First-principles data

Within DD-r2SCAN, Ag on Si's site in beta-Si3N4 (P63/m) (in its lowest form at each charge) (remark: not checked against measurements) is found to have a charge-state transition level (-1/-2) referenced to the VBM of 2.45 eV, a pressure coefficient of ε(-1/-2) − E$_{V}$ of 13 meV/GPa and a d[E$_{C}$ − ε(-1/-2)]/dP of 1 meV/GPa.

Within r2SCAN+rVV10 on r2SCAN geometries, an additional copper atom in the amorphous Y$_{2}$O$_{3}$ matrix (most stable site in each amorphous cell, cell-averaged) (remark: not checked against measurements; a learned potential made the glass; charge or spin leaves the guest in some cells) is found to have a charge-state transition level (+1/-1) referenced to the VBM of 3.33 eV.

Within DD-RSH-CAM, a Cl$_{\mathrm{O}}$ center in sapphire (Al$_{2}$O$_{3}$) (remark: a lower state may be missing; the host's gap may be too wide; this method missed its lab check) is found to have a charge-state transition level (+1/-1) referenced to the VBM of 9.07 eV and a charge-state transition level (+1/-1) under the CBM of 0.91 eV.

Nb on Mo's site beside O on S's site in free-standing monolayer 2H-MoS2 was studied in rev-vdW-DF2 (remark: such values missed their lab check), where its charge-state transition level (+1/0) referenced to the VBM equals -0.25 eV, its charge-state transition level (+1/0) under the CBM equals 1.98 eV, its (+1/0) charge transition level relative to the vacuum level equals -6.42 eV, its charge-state transition level (0/-1) referenced to the VBM equals 0.59 eV, its charge-state transition level (0/-1) under the CBM equals 1.14 eV and its (0/-1) charge transition level relative to the vacuum level equals -5.57 eV.

Within DD-r2SCAN, the (F$_{\mathrm{i}}$–O$_{\mathrm{i}}$) defect complex in diamond-cubic Ge (No. 227) (most stable configuration of each charge state) is found to have a charge-state transition level (+1/-1) referenced to the VBM of 0.10 eV, a pressure coefficient of ε(+1/-1) − E$_{V}$ of -28 meV/GPa and a d[E$_{C}$ − ε(+1/-1)]/dP of 76 meV/GPa.

Within HSE06, a Cu$_{\mathrm{Si}}$ center in 3C-SiC (No. 216) (remark: less sure for a partly filled d or f shell; a charge may not be stable; this method missed its lab check) is found to have a charge-state transition level (-1/-2) referenced to the VBM of 1.95 eV and a charge-state transition level (-1/-2) under the CBM of 0.28 eV.

Within HSE06, the (Ti$_{\mathrm{Hf}}$–H$_{\mathrm{i}}$) defect complex in monoclinic HfO$_{2}$ (most stable configuration of each charge state) (remark: the pair may not be bound; not checked against measurements) is found to have a charge-state transition level (0/-2) referenced to the VBM of 4.39 eV, a pressure coefficient of ε(0/-2) − E$_{V}$ of 12 meV/GPa and a d[E$_{C}$ − ε(0/-2)]/dP of -12 meV/GPa.

Within DD-r2SCAN, the (C$_{\mathrm{O}}$–H$_{\mathrm{i}}$) defect complex in baddeleyite (ZrO$_{2}$) (most stable configuration of each charge state) (remark: its two charges lie on unlike sites or axes; not checked against measurements) is found to have a charge-state transition level (+1/-1) referenced to the VBM of 3.33 eV, a pressure coefficient of ε(+1/-1) − E$_{V}$ of 21 meV/GPa and a d[E$_{C}$ − ε(+1/-1)]/dP of -20 meV/GPa.

Within DD-r2SCAN, a V$_{\mathrm{Ga}}$ center in wurtzite GaN (total magnetic moment 3 μB for q = 0 and 2 μB for q = -1) (remark: the spin is unsure) is found to have a charge-state transition level (0/-1) referenced to the VBM of 1.70 eV and a charge-state transition level (0/-1) under the CBM of 1.99 eV.

Within HSE06, O-site N in amorphous In-Zn mixed oxide ([In]:[Zn] = 1:2) (O site with Zn–O = 1.96 Å and In–O = 2.22, 2.23, 2.26 Å before defect formation) (remark: a learned potential made the glass; not checked against measurements, and a related check on crystals missed; one site in one model) is found to have a charge-state transition level (+1/-1) referenced to the VBM of 1.11 eV.

Within DD-RSH-CAM, In on As's site in monoclinic As2Se3 (P21/c) (on the 4e site with 3 Se neighbours at a mean 2.42 Å) (remark: a charge may not be stable; a lower state may be missing) is found to have a charge-state transition level (-1/-2) referenced to the VBM of 1.99 eV and a charge-state transition level (-1/-2) under the CBM of 0.19 eV.

A Si$_{\mathrm{O}}$ center in rutile SnO$_{2}$ was studied in HSE06 (remark: an unsure finite-size correction; the host's gap may be too narrow), where its charge-state transition level (+6/+4) referenced to the VBM equals 1.51 eV and its charge-state transition level (+6/+4) under the CBM equals 1.35 eV.

Within HSE06 (relaxed in HSE06), interstitial O in amorphous In-Ga-Zn oxide (In:Ga:Zn = 1:3:6) (at a site where it rests at charge 0 as a peroxide ion, with O bonded to Ga at 1.92 Å, Zn at 2.13 Å, Zn at 2.19 Å, and O bonded to Zn at 2.08 Å, Ga at 2.08 Å) (remark: a learned potential made the glass; not checked against measurements, and a related check on crystals missed; one site in one model; includes a lasting rearrangement of the glass) is found to have a charge-state transition level (0/-2) referenced to the VBM of 1.28 eV.

Within HSE06, free-standing 1T-HfS$_{2}$ monolayer with B at the S site (remark: a shallow level, mostly set by the cell's size; depends on the cell's size; such values missed their lab check) is found to have a charge-state transition level (+1/0) referenced to the VBM of 1.87 eV, a charge-state transition level (+1/0) under the CBM of 0.31 eV and a (+1/0) charge transition level relative to the vacuum level of -5.18 eV.

Within DD-RSH-CAM, an As$_{\mathrm{O}}$ center in sinoite (Si$_{2}$ON$_{2}$) (remark: the host's gap may be too wide; this method missed its lab check) is found to have a charge-state transition level (0/-1) referenced to the VBM of 4.23 eV and a charge-state transition level (0/-1) under the CBM of 3.87 eV.

free-standing 1T-ZrSe$_{2}$ monolayer with Ta at the Zr site was studied in dielectric-dependent range-separated hybrid r2SCAN (remark: a charge is only barely stable; such values missed their lab check), where its charge-state transition level (-1/-2) referenced to the VBM equals 1.76 eV, its charge-state transition level (-1/-2) under the CBM equals 0.06 eV and its (-1/-2) charge transition level relative to the vacuum level equals -4.74 eV.